DFT results

orthorhombic Pt4Zn2CdAl [Amm2, No. 38] by DFT (LDA) (remark: doubtful: it includes the strain energy of another functional's geometry) => enthalpy of mixing ΔH_mix from the I4/mmm end members Pt4Zn3Al and Pt4Cd3Al 39.41 meV per atom